Calculated properties

1. ZrB2 in P6/mmm, dissolved Nb, rich limits set by the pure elements or spontaneous vacancies, ignoring other compounds: r²SCAN (remark: this method missed its lab check; may not be converged with the cell's size; this route is in doubt) Zr-rich equilibrium activation enthalpy of diffusion via V_Zr, with its most stable site as the zero of energy 11.56 eV, Q (V_Zr mechanism, equilibrium, B-rich, from the most stable site) 8.36 eV
2. ZrN in #225, solute Fe atoms, rich limits set by the pure elements or spontaneous vacancies, ignoring other compounds: optB86b-vdW on r²SCAN geometries (remark: the same calculation in r2SCAN missed its lab check) Zr-rich equilibrium activation enthalpy of diffusion via V_Zr, with its most stable site as the zero of energy 6.71 eV, Q (V_N mechanism, equilibrium, Zr-rich, from the most stable site) 2.74 eV, Q (V_Zr mechanism, equilibrium, N-rich, from the most stable site) 2.87 eV, N-rich equilibrium activation enthalpy of diffusion via V_N, with its most stable site as the zero of energy 10.18 eV